FeB [Cmcm] by PBEsol -> maximum distance from B to its first-shell neighbors 1.819 Å
Pd₂B [Pnnm, orthorhombic], under uniaxial strain of -1.6% in the [010] direction by r2SCAN -> maximum distance from B to its first-shell neighbors 2.130 Å, ⟨ε⊥⟩ 0.752 %
CoSr₂B₂O₆ [C2/m, monoclinic], +3% (001) biaxial strain by PBEsol -> maximum distance from B to its first-shell neighbors 1.407 Å, εzz (z normal to the (001) plane) -2.812 %
Ga3B5N6Sb2 [Pm], at 2.5 GPa by PBEsol -> maximum distance from B to its first-shell neighbors 1.548 Å, relative volume variation -8.127 %